First-principles data

Calculations on a Zn atom (neighbours O at 1.88, 1.92, 1.96 and 2.37 Å; nearest metal Ga at 2.90 Å) in InGaZnO4 in a low-density amorphous state at 5.24 g/cm³ (defect-free quenched configuration #7) with DFT (r2SCAN) (remark: not checked against measurements; a learned potential made the glass) yield an initial-state Zn 1s binding-energy shift (relative to its element's mean in the defect-free film) of 0.65 eV.